DFT results

## Rh on Cu's site in amorphous Cu50Ta50, mean over sites
PBEsol on r2SCAN geometries results
remark: the same calculation in r2SCAN missed its lab check; a learned potential made the glass; only 2 sites gave a value; sites were chosen for an easy hop of the host's atom
activation energy of the vacancy hop relative to Cu's own (barrier difference less binding): 0.00 eV